## TaN(100) (cubic, clean, distorted), surface Ta atom (bonded to 5 N, and to Cl of the adsorbate; 0.7 Å below the adsorbate-free surface's top heavy atom; one of 2 alike) beside intact adsorbed MoO2Cl2, θ = 0.65 nm⁻²
RPBE ΔSCF on r2SCAN+rVV10 geometries results
remark: its lab check passed, but had no case like this; the thin slab distorts; the surface is metastable, as it has a lower form; the slab is probably too thin, so it may be 0.4 eV off; its calibration, in a metal, may not carry over
Ta 4f7/2 BE (vs. EF, one-point calibration to experiment): 23.97 eV